Formula; Space group; System; Functional; Result
ordered Ge0.25Si0.75; P-4m2; under uniaxial strain of +1.6% in the [100] direction; r2SCAN-L; "total energy per atom referenced to zero strain 2.819 meV atom⁻¹; uniaxial stress σ (positive in tension) 2.579 GPa"
AsAuCa2; R3m; -; HSE06 hybrid DFT; calculated smallest valence-to-conduction band gap at the same k-point 1.021 eV
InRu2Y3; P4/mmm; -; r2SCAN+SOC; electronic DOS in a window of about ±0.4 eV centered on the Fermi energy 0.496 states/eV per atom
Al2LiNbO6; R3; -; r2SCAN meta-GGA; "minimum optical phonon frequency ω_min at the Γ point (imaginary modes negative) 233.6 1/cm; ε_∞ (isotropic average) 3.894; long-wavelength index of refraction (isotropic average) 1.973; linear birefringence (e-ray index minus o-ray index) -0.091"
S2Se2TaW; P3m1; -; r2SCAN+rVV10; formation energy per atom -0.91 eV per atom
As3B5PSb; R3m; -; DFT (PBEsol); bulk modulus 135 GPa
MoAs2; Fd-3m; -; DFT (PBEsol); minimum optical phonon frequency ω_min at the Γ point (imaginary modes negative) 43.05 1/cm
N2OSe3; Cc; -; HISS+SOC; calculated smallest valence-to-conduction band gap at the same k-point 2.604 eV
As2GaIn2Sb; P-3m1; -; PET-MAD-S 1.6 (machine-learned potential); "isotropic shear modulus μ (Hill approximation) 19.54 GPa; Hill Young's modulus E_H 53.04 GPa; elastic stiffness c11 83.59 GPa; elastic stiffness c12 54.84 GPa; elastic stiffness c13 47.40 GPa; elastic stiffness c33 90.89 GPa"
ordered Cs1.5Rb0.5Te; P-4m2; ε_biax = -1.5% in the (001) plane; DFT (PBEsol); "total energy per atom referenced to zero strain 1.528 meV atom⁻¹; mean in-plane stress σ_∥ (positive = tensile) -0.298 GPa"
Pt2ZnGa2; P-3m1; -; HSE06 hybrid DFT; "electronic DOS in a window of about ±0.2 eV centered on the Fermi energy 0.232 states/eV per atom; isotropic shear modulus μ (Hill approximation) 50.25 GPa; Hill Young's modulus E_H 135.5 GPa; elastic stiffness c11 202.5 GPa; elastic stiffness c12 96.87 GPa; elastic stiffness c13 125.6 GPa"
Cl4MoOTl; C2; ε_biax = -1.5% in the (100) plane; PBEsol+SOC; total magnetic moment per atom 0.14 μB per atom
AuCuPdSn; I-4m2; -; MACE-MPA-0 (machine-learned potential); "elastic stiffness c44 26.18 GPa; isotropic Poisson ratio (VRH) 0.418; longitudinal sound velocity v_l (polycrystalline) 3.360 km/s; polycrystalline transverse sound velocity 1.263 km/s; Debye temperature from elastic constants 166.9 K"
ordered Hf0.5Ti0.5Se2; P2/m; -; r2SCAN+D3(BJ); "cell parameter a 6.114 Å; b-axis length 3.653 Å; c lattice constant 6.327 Å; mass per unit volume 6.372 g/cc; mean nearest-neighbor separation 2.585 Å; ∠(a, c) of the conventional cell 90.04 deg"
Ca2AuCuP2; P-6m2; -; DFT-LDA; electronic DOS in a window of about ±0.2 eV centered on the Fermi energy 0.216 states/eV per atom
FLaO3Se; P-1; -; r2SCAN meta-GGA; "ε_∞ (isotropic average) 2.782; long-wavelength index of refraction (isotropic average) 1.668"